Crystal	Symmetry	System	Functional	Density of states N(E) averaged over approximately EF ± 0.4 eV [states/eV per atom]
Al₄IrPt₃Y₂	P-4m2, tetragonal	neutral V_{Al} center (site 2 of 3), simulation box of 40 atoms	PBEsol	0.538